Computed values

- C14 Laves phase TaFe2, (10-10) face: r2SCAN work function 4.36 eV